We ran HSE06 on SrIr3B2 (P6/mmm) (on the lattice of BaIr3B2) and found that its lowest optical phonon at the zone centre (negative if imaginary) is 91.05 cm⁻¹.

We ran PBEsol on BaMn2Sn2 (I4/mmm) (+1.5% shear strain between [100] and [001]) (remark: doubtful: a reported test of magnetic order or of stability may not show what is said of it) and found that its lowest optical phonon at the zone centre (negative if imaginary) is 29.98 cm⁻¹.

We ran HSE06 on Mg2Y3Hf (P4/mmm) and found that its lowest optical phonon at the zone centre (negative if imaginary) is 68.74 cm⁻¹.

We ran HSE06 on ZrRuFeSn (No. 216) and found that its lowest optical phonon at the zone centre (negative if imaginary) is 196.9 cm⁻¹.